Calculated properties

| formula | case | functional | remark | isotropic HFCC of ²⁹Si [MHz] | b(²⁹Si) (A∥ = a + 2b) [MHz] |
|---|---|---|---|---|---|
| c-silicon | (Pt_Si–O_i) defect complex, charge +1, spin 1/2, about Cs symmetry, nucleus: Si with 4 Si at 2.35 to 2.37 Å, 5.89 Å from the atom with the most spin, mean of 2 alike | DD-PBE0 on HSE06 geometries | probably depends on the cell's size; the isotropic part lacks core polarization | -4.23 | -1.81 |